formula; symmetry; functional; result
monoclinic AgSCl; #8; r2SCAN+rVV10; "energy above hull 63 meV/atom; cohesive energy 2.91 eV/atom; density 4.28 g/cm³"
Sr3Ag3Zn2; Cmcm; r2SCAN; "reflectance (450 nm) 68 %; reflectance (550 nm) 69 %; reflectance (633 nm) 69 %; reflectance (650 nm) 69 %"
cubic Ba₄As₃; #220; r2SCAN+rVV10; site moments (As) 0.08 μB
trigonal ordered In₀.₂₅Ga₀.₇₅N; #156; r2SCAN; bulk modulus 176 GPa